Calculated properties

## Fe-Ni compound Fe4Ni5 (Immm), (010) surface, 4.4 Å thick film
PBEsol results
mean distance to the nearest neighbour: 2.390 Å
shortest distance between two atoms: 2.267 Å

## skutterudite LaRu4As12, substitutional Ir impurity at the Ru site, 1 out of 8
PBEsol results
substitution energy: -0.76 eV